DFT results

Crystal	Symmetry	observed	Functional	ΔE$_f$ [eV per atom]
cubic strontium titanate	Pm$\bar{3}$m, #221	formation enthalpy = -1672.4 kJ/mol (298 K)	LDA	-3.60
monoclinic MgCdSn$_2$O$_4$	Pm, #6	-	LDA	-1.68